Calculated properties

Task: estimate the r2SCAN+rVV10 result for Rb3LaPu2S6 [C2/m].
Answer: other spins edge below the valence band top 1.70 eV and other spins edge above the conduction band bottom 0.77 eV

Q: What does r2SCAN+rVV10 give for C13H10CuN2O6 [P-1]?
A: The other spins edge below the valence band top is 0.38 eV and the other spins edge above the conduction band bottom is 0.47 eV.

Q: What does r2SCAN+U give for K3FeV2O8 [P-3m1]?
A: The other spins edge below the valence band top is 0.09 eV and the other spins edge above the conduction band bottom is 1.61 eV.

Q: What does r²SCAN give for Hf2Am2O7 pyrochlore?
A: The other spins edge below the valence band top is 2.18 eV and the other spins edge above the conduction band bottom is 1.63 eV.

Task: estimate the r2SCAN+rVV10 result for C22H24CoN4O8 [P-1].
Answer: other spins edge below the valence band top 0.47 eV and other spins edge above the conduction band bottom 0.78 eV

Task: estimate the r2SCAN+U result for CrFeCoO4 [Imma].
Answer: other spins edge below the valence band top 0.08 eV and other spins edge above the conduction band bottom 0.57 eV

Q: What does r²SCAN give for EuH2SiO4 [I-42d]?
A: The other spins edge below the valence band top is 5.27 eV and the other spins edge above the conduction band bottom is 0.26 eV.

Task: estimate the r2SCAN+rVV10 result for C18H32CuN2O8P2 [P-1].
Answer: other spins edge below the valence band top 0.16 eV and other spins edge above the conduction band bottom 0.20 eV

Task: estimate the r2SCAN+U result for VGa2ZnO6 [C2/c].
Answer: other spins edge below the valence band top 1.48 eV and other spins edge above the conduction band bottom 0.76 eV

Q: What does r2SCAN+U give for Na2FeU2(C2O4)6·4H2O [P-1]?
A: The other spins edge below the valence band top is 0.54 eV and the other spins edge above the conduction band bottom is 0.82 eV.

Task: estimate the r2SCAN+rVV10 result for C22H28CuN2O10 [P-1].
Answer: other spins edge below the valence band top 0.08 eV and other spins edge above the conduction band bottom 0.63 eV

Task: estimate the r2SCAN+U result for CdCuLi2F6 [C2/c].
Answer: other spins edge below the valence band top 0.51 eV and other spins edge above the conduction band bottom 1.19 eV

Task: estimate the r²SCAN result for Ba2CeAg5S6 [C2/m].
Answer: other spins edge below the valence band top 0.94 eV and other spins edge above the conduction band bottom 0.11 eV

Q: What does r²SCAN give for TcNaRbF6 [P-31c]?
A: The other spins edge below the valence band top is 2.82 eV and the other spins edge above the conduction band bottom is 1.38 eV.

Task: estimate the r2SCAN+U result for FeLi6O4 [P42/nmc].
Answer: other spins edge below the valence band top 1.39 eV and other spins edge above the conduction band bottom 0.34 eV

Q: What does r2SCAN+rVV10 give for C30H18F12N6P2RhS6 [C2/m]?
A: The other spins edge below the valence band top is 1.38 eV and the other spins edge above the conduction band bottom is 0.01 eV.